Crystal; Symmetry; Case; Theory; Remark; Result
amorphous In-Ga oxide (In:Ga = 3:1); -; "In atom (neighbours O at 2.06, 2.08, 2.10, 2.19 and 2.20 Å; nearest metal Ga at 3.24 Å; 2.18 Å from the defect) at an O vacancy (charge +2; the missing O was bonded to 4 In; nearest metals In at 2.2 Å, In at 2.4 Å, In at 2.7 Å, In at 2.7 Å and In at 3.3 Å)"; r2SCAN meta-GGA; "not checked against measurements; a learned potential made the glass; includes a lasting rearrangement of the glass; without the cell's charged background, about 0.2 eV higher per unit of positive charge; with the core hole its sign may differ"; "In 1s binding energy shift in the initial-state approximation, relative to the In mean in the pristine film 0.45 eV; initial-state contribution to the In 1s binding energy shift, referenced to the same atom with no defect present 0.40 eV"
ring-opening step cyclo[CCHCHCHCH]* → CHCHCHCCH* on Co/Si-terminated CoSi2(110); -; -; rev-vdW-DF2; not checked against measurements; ΔE_rxn (species adsorbed separately) -0.42 eV
hydrogenated amorphous silicon carbonitride (SiCN:H) with 21% H (modelled as Si46N32C26H28); -; reaction Si-H + HBr → Si-Br + H2 of one molecule with one Si-H bond, at one 1.49 Å bond picked for a low product, with the attacked Si bonded to 1 H, 2 N and 1 C, and the leaving H to 1 Si; PBE0-D3(BJ) on r²SCAN+rVV10 geometries; "the same calculation in r2SCAN+rVV10 missed its lab check on reaction energies; the glass is a bond-switching model; this glass's gap and easiest reactions may be those of defects"; overall reaction energy from the separated molecule and glass to the reacted glass and gaseous by-product (negative if exothermic) -1.25 eV
ordered Hf0.5Zr0.5O2; #7; Vac_{O}-H_{i} pair, on the O site with 1 Hf + 2 Zr neighbours at a mean 2.11 Å, net spin 1 μB at charge -2 and 0 μB at charge -3; r2SCAN meta-GGA; "one charge would lose its carrier to a band; such energies were too low in their lab check"; vertical electron photoionization energy of the defect in charge state -3 0.79 eV
gaseous Mn(CF3)(CO)5⁺; -; doublet, cation of: pentacarbonyl(trifluoromethyl)manganese; ωB97X-D3(BJ); -; "shortest centre–ligand Mn–C bond distance 1.956 Å; maximum centre-to-ligand Mn–C distance 2.060 Å; narrowest C–Mn–C angle 84 degrees; widest angle at manganese between two Mn–C bonds 176 degrees"
α-Al2O3; R-3c; interstitial Ni, charge -1, spin 1/2, about C1 symmetry, nucleus: Al with 6 O at 1.91 to 2.01 Å and 1 Ni at 2.22 Å, 2.22 Å from the atom with the most spin; r²SCAN on HSE06 geometries; "this charge is never the stable one; the isotropic part lacks core polarization"; "a_iso(²⁷Al) 174 MHz; b(²⁷Al) = (A∥ − A_iso)/2 7.77 MHz"
reaction Ru(C2H5)Cp(CO)2* → RuCp(CO)2* + C2H5* on Ru(10-15) precovered with 4.1 C2H5 per nm²; -; 1.69 nm² cell; rev-vdW-DF2; this method missed its lab check on clean surfaces' barriers; activation barrier relative to the adsorbed reactant 0.68 eV
a-InGaZnO (In:Ga:Zn = 1:1:2); -; "Zn atom (neighbours O at 1.89, 1.98, 2.04 and 2.07 Å; nearest metal Ga at 2.70 Å; 3.66 Å from the defect) at an O vacancy (charge +2; the missing O was bonded to 2 In and 1 Ga; nearest metals In at 2.3 Å, In at 2.3 Å, Ga at 3.2 Å, Ga at 3.3 Å and Ga at 3.3 Å)"; LAK on r²SCAN geometries; "such values missed their lab check; a learned potential made the glass; includes a lasting rearrangement of the glass"; "⁶⁷Zn quadrupole coupling constant (C_Q) -25.1 MHz; ηQ 0.67"